{"compound": "MoIrCo6", "space_group": "P4/mmm", "method": "LDA (VWN)", "net spin moment [μ_B/atom]": 0.45}